Computed values

Within MACE-MPA-0 (machine-learned potential), Al2InN3 (Cmc21) (biaxial ε∥ = +3%, (001) plane) is found to have a softest optical mode frequency at q = 0 (negative if unstable) of 115.6 cm-1.
Within LDA+SOC, Ga2PAs (Pmn21) (biaxial ε∥ = +2%, (001) plane) is found to have an electron effective mass m* of 0.05 m0.